amorphous-phase InGaZnO4, Ga atom (bonded to 5 O at 1.83 to 2.11 Å), defect-free, quenched sample 6; LAK on r2SCAN geometries (remark: such values missed their lab check; a learned potential made the glass); quadrupole coupling C_Q of ⁷¹Ga -25.6 MHz